Simulation summary

Formula; Symmetry; Theory; Remark; Energy of mixing from Ge2BiSbTe5 and Ge2BiSbSe5 in the Cm structure [meV/atom]
Ge2BiSbTeSe4; Cm; DFT (r2SCAN); doubtful: it includes the strain energy of another functional's geometry; 0.010